## NASICON-type Na4Fe2(PO4)3
r2SCAN+U results
theoretical minimum direct energy gap: 0.19 eV